Q: What does DFT (r2SCAN) give for the yttrium iridium oxide Y₂IrO₅ (space group P1̄)?
A: The formation energy is -2.71 eV atom⁻¹.